wurtzite GaN (P63mc, #186), Cd_Ga–In_Ga pair, charge 0, spin 1/2, about Cs symmetry, nucleus: Cd with 4 N at 2.14 to 2.25 Å, part of the defect, 2.25 Å from the atom with the most spin by r2SCAN on HSE06 geometries (remark: the isotropic part lacks core polarization) → isotropic part of the hyperfine interaction with cadmium-111 274 MHz, axial part (A∥ − a_iso)/2 of the cadmium-111 hyperfine interaction -34.3 MHz
zinc-blende GaAs, Si_Ga–V_As pair, charge 0, Cs symmetry, local vibrational mode: the highest of 3 by r2SCAN → KE(defect Si)/KE(mode) 0.71, proportion of the vibrational mode's kinetic energy carried by an As neighbour 2.44 Å away from the Si of the defect (greater share of 2 such neighbours) 0.13, KE(As)/KE(mode) for As at 2.44 Å from defect Si (lower ratio of 2 such atoms) 0.13, vibration angle of the defect's Si atom from a ⟨110⟩ direction 0 degrees
monoclinic HfO2 (P21/c, #14), F_O–Si_Hf pair, charge 0, spin 1/2, on the O site with 3 Hf at a mean 2.08 Å, about C1 symmetry, nucleus: O with 1 Si at 1.72 Å and 3 Hf at 2.19 to 2.37 Å, 1.72 Å from the atom with the most spin by r2SCAN on HSE06 geometries (remark: in a test radical the isotropic part was over 25% off the all-electron value) → a_iso(¹⁷O) -44.8 MHz, axial component of the ¹⁷O hyperfine tensor, (A∥ − A_iso)/2 -6.06 MHz
extra oxygen atom in an interstitial position near the SiO2/SiC(11-20) boundary (4H polytype), 0.8 Å into amorphous SiO2 from interface 1, bonded to 2 Si at charge +1 and to 2 Si at charge -2, EF at the VBM of 4H-SiC, relative to O2 molecules by HSE06 (remark: one site in one model; the defect moves or rebonds away from this site; a charge may be bound only by the small cell; not checked against measurements) → formation energy (q = +1) 0.51 eV
amorphous SiO2 with 4.1 F per nm², etch step (*O)2SiF2 + H2O(g) → (*O)SiF2(OH) + *OH (H2O breaking the Si-O back bond; once the site has reacted with 1 HF), at the Si that starts bonded to F at 1.56, F at 1.57, O at 1.60 and O at 1.60 Å, whose 1.60 Å bond breaks, 1.45 nm² cell by HSE06-D3(BJ)//r2SCAN+rVV10 (remark: one edge is a state of the slab's back; one patch of a glass that a learned potential made; one site of one small amorphous model; the surface is metastable, as it has a lower form) → theoretical electronic band gap of the thin slab prior to the step, with surface states included 7.67 eV, E_HOMO − E_vac of the slab before reaction -9.83 eV, position of the slab's lowest empty level prior to reaction, with the vacuum level set to zero -2.16 eV, theoretical gap between the highest occupied and lowest unoccupied levels of the thin slab at the TS, including surface states 7.65 eV, theoretical Eg of the thin slab with adsorbed products, surface states included 7.55 eV
a single Ag adatom at a B step (with a triangular microfacet) of Ru(0001) by r2SCAN+rVV10 (remark: this method missed its lab check on barriers; the slab's magnetism may be an artefact) → terrace hopping barrier, upper terrace 0.077 eV, diffusion barrier for hopping along the lower step edge 0.392 eV, step-edge crossing barrier for a downward hop, referenced to the adatom at the upper edge 0.565 eV, Ehrlich–Schwoebel barrier for hopping (step-descent saddle energy minus terrace saddle energy) 0.561 eV
outward diffusion of N at the Si/Ti-terminated Ti5Si3(0001) surface, the most weakly bound atom of an adsorbed layer of 10.4 N atoms/nm² (5 per cell), with the others left on the surface, from its most stable site up to 2.15 Å deep to that on the surface by RPBE + harmonic transition-state theory on rescaled rev-vdW-DF2 geometries and vibrations (remark: not checked against measurements; metastable, as a structure with one of the layer's atoms under the surface lies lower; the highest saddle may be that of a move along the surface; rough, as the saddle is mainly a motion of other atoms) → lg(k/s⁻¹) at 200 °C -18.5, lg(k/s⁻¹) at 300 °C -13.0, lg(k/s⁻¹) at 400 °C -9.2
bare anatase-phase TiO2 (101) substrate, surface O atom (bonded to 2 Ti, and to O of the adsorbate; 0.1 Å above the adsorbate-free surface's top heavy atom) beside adsorbed atomic O, surface coverage 0.86 nm⁻² by r2SCAN ΔSCF on r2SCAN+rVV10 geometries → O 1s core-level binding energy (CLBE, from the surface's pre-adsorption vacuum level, aligned to one measured peak) 538.07 eV, O 1s core-level shift with respect to the substrate line 2.49 eV, O 1s XPS shift due to initial-state effects, measured from the substrate's own peak 2.03 eV, relaxation contribution to the O 1s chemical shift with respect to the substrate peak 0.46 eV
β-Si3N4(10-10) with 4.5 NH2 and 4.5 NH per nm², band of the antisymmetric N-H stretch of weakly hydrogen-bonded NH2 bonded to Si (one mode per cell) at the reacting site after the step N-H* + HfCl4 → N-HfCl3* + HCl, 1.3 nm² cell by rev-vdW-DF2 (remark: not checked against measurements; the product may have lower forms) → infrared band strength per cell for out-of-plane polarisation 0.0 km/mol
a regular Si-O bond near the interface of SiO2 on Si0.75Ge0.25(001) strained to Si, 0.8 Å into the amorphous SiO2 from interface 1, total charge 0, reaction: Si-O + H2O → Si-OH + H-O by HISS (remark: one path at one site in one model; the bonds that change differ from those named; not checked against measurements) → formation energy of the initial state from the neutral site and gas-phase H2O -0.08 eV, energy of the transition state with respect to the neutral site plus free H2O 2.10 eV, final-state energy relative to the isolated neutral site and gas-phase H2O 1.59 eV
fluorinated rutile GeO2(110), with 5.6 terminal F and 5.6 bridging F per nm², band of the symmetric Ge-F stretch of F bonded to two Ge (6 modes per cell), 1.1 nm² supercell by r2SCAN+rVV10 (remark: not checked against measurements) → infrared band strength per cell for out-of-plane polarisation 74 km/mol
Al7 N8 Sc1 (Cm, #8), point defect Ce_Al, ordered alloy, 2a site coordinated by 4 N at an average distance of 1.91 Å, under the growth conditions most favorable for this defect, Δμ_Ce = -0.63 eV and Δμ_Al = -0.49 eV relative to the elemental phases by r2SCAN with HSE06 band edges (remark: the host itself is unstable; the chemical potentials are unsure; not converged with the cell's size; not checked against measurements) → defect formation energy ΔHD,q (q = +1, EF = EV) -0.69 eV, defect formation energy ΔHD,q (q = 0, EF = EV) 2.15 eV, defect formation energy ΔHD,q (q = -1, EF = EV) 7.06 eV, defect formation energy ΔHD,q (q = -2, EF = EV) 12.68 eV, defect formation energy ΔHD,q (q = -3, EF = EV) 18.61 eV, formation energy with the Fermi level at midgap 1.99 eV
amorphous multicomponent oxide with In, Ga and Zn cations in a mole ratio of 5:1:6, O atom (bonded to 1 In and 2 Zn; 2.90 Å from the defect) at an O vacancy with one H 2.4 Å away (charge -1; as H on metal; the missing O was bonded to 1 In and 2 Zn; the metals nearest to the vacant site are Zn at 1.5 Å, Zn at 1.6 Å, In at 2.4 Å, Zn at 2.8 Å and Zn at 2.9 Å) by r2SCAN (remark: such values missed their lab check; a learned potential made the glass; it may ionize in a larger cell; metals trap two of the electrons, and in HSE06 such forms are almost never as stable as charge +1) → nuclear quadrupole coupling constant C_Q of ¹⁷O 3.96 MHz, quadrupolar asymmetry parameter ηQ 0.46
short-circuited W(110)/ZrO2(001)/W(110) capacitor with a polar Pca2_1 film, 8 cation planes thick, bcc W strained to fit the film, abrupt single-domain model, polarization counted from cubic fluorite, with 1/2 O removed and 1/2 F added for each outermost cation at its top interface, polarized away from the top interface by PBEsol on r2SCAN+rVV10 geometries (remark: the same calculation in HSE06 missed its lab check) → EC − EF at the interface that the polarisation points away from 1.15 eV, EC − EF at the interface that the polarisation points towards 1.63 eV, EF − EV at the interface that the polarisation points away from 2.70 eV, hole barrier Φh at the interface with positive bound polarization charge 2.22 eV
clean Ir(111) single-crystal surface, ordered monolayer of the thiol C11H22S (R-SH → RS* + ½ H2, R = undec-10-enyl), 3.93 molecules/nm², 1 per cell by optB88-vdW on rev-vdW-DF2 geometries (remark: not checked against measurements; a thicker slab probably binds a little more strongly) → grafting energy per molecule from the vapour onto the ungrafted surface (favourable when negative) -2.88 eV
one Ga atom on free-standing monolayer 1H-MoTe2 with O in place of one Te of the upper face by HSE06+rVV10 on r2SCAN+rVV10 geometries (remark: not checked against measurements) → crossing barrier from the upper face to the lower face, with the landed adatom as initial state 2.65 eV, permeation barrier through the sheet from the lower side, relative to the adsorption site where the atom lands 2.02 eV
amorphous In-Ga-Zn oxide (In:Ga:Zn = 1:2:1), O atom (bonded to 1 In and 2 Ga; 3.65 Å from the defect) at an O vacancy (charge 0; the missing O was bonded to 1 In and 2 Ga; nearest metals Ga at 1.4 Å, Ga at 1.5 Å, In at 3.3 Å, In at 3.4 Å and Ga at 3.5 Å) by LAK on r2SCAN geometries (remark: such values missed their lab check; a learned potential made the glass; includes a lasting rearrangement of the glass; the sign means little, as η is near 1) → nuclear quadrupole coupling constant C_Q of ¹⁷O -5.04 MHz
amorphous Ga-Zn-O with Ga:Zn = 1:5, O atom (neighbours Ga at 1.79 Å (which has 4 O), Zn at 1.89 Å (3 O), Zn at 1.97 Å (4 O); 3.08 Å from the defect) at an O vacancy holding one H (charge 0; as H on metal; the missing O was bonded to 4 Zn; nearest metals Zn at 1.9 Å, Zn at 2.0 Å, Zn at 2.1 Å, Zn at 2.4 Å and Zn at 3.6 Å) by HSE06 on r2SCAN geometries (remark: not checked against measurements; a learned potential made the glass; this form is never the stable one in HSE06) → ¹⁷O isotropic hyperfine coupling constant -40.4 MHz, smallest-magnitude principal component of the oxygen-17 hyperfine interaction -30.2 MHz, ¹⁷O hyperfine principal value (intermediate in magnitude) -30.5 MHz, largest-magnitude principal value of the ¹⁷O hyperfine tensor -60.5 MHz
Ru1 Si1 (Pm-3m, #221), under hydrostatic tension by r2SCAN → negative pressure −P at an average linear strain of 0.8% 6.26 GPa, negative pressure −P at an average linear strain of 2% 14.3 GPa, negative pressure −P at an average linear strain of 4% 24.8 GPa
the product complex of the gas-phase protolysis Ir(OH)2F4 + H2O → Ir(OH)3F3 + HF, quartet by ωB97M-V//ωB97X-D3(BJ) (remark: not checked against measurements; strong spin-orbit coupling is left out) → ΔH_298 with respect to the isolated reactants -60.6 kJ/mol
amorphous In-Zn oxide (In:Zn = 5:1), In atom (neighbours O at 2.05, 2.07, 2.09, 2.24 and 2.47 Å; nearest metal In at 3.13 Å), defect-free, quenched sample 7 by r2SCAN (remark: not checked against measurements; a learned potential made the glass) → ΔEB(In 1s, initial state) with respect to the pristine-film In average 0.30 eV
interstitial hydrogen close to the interface of m-ZrO2(001) with amorphous SiO2, 1.5 Å into a-SiO2 from interface 1, 1 O neighbours at q = +1, 1 Si neighbours at q = -1, EF = E_VBM(m-ZrO2), vs. H2 molecules by r2SCAN (remark: one site in one model; the H stays a proton, with its electrons on the stack's own atoms; not checked against measurements) → formation energy (q = 0) 1.28 eV
the gas-phase protolysis Ta(CH3)3ClF + HF → Ta(CH3)3F2 + HCl by PBE0-D3(BJ)//ωB97X-D3(BJ) (remark: the same calculation in ωB97M-V missed its lab check on transition metals' reaction enthalpies) → enthalpy of reaction at 298 K -28.8 kJ/mol
Ni3 Si1 (Pm-3m, #221), Ga solute, chemical-potential range limited by precipitation of the pure elements or by vacancies forming spontaneously, without other compounds as competing phases by optB86b-vdW on r2SCAN geometries (remark: the same calculation in r2SCAN missed its lab check; this route is in doubt) → Ni-rich equilibrium activation enthalpy of diffusion via V_Ni, with its most stable site as the zero of energy 3.73 eV, equilibrium activation energy Q for diffusion via Ni vacancies in the Si-rich limit, measured from its lowest-energy site 1.71 eV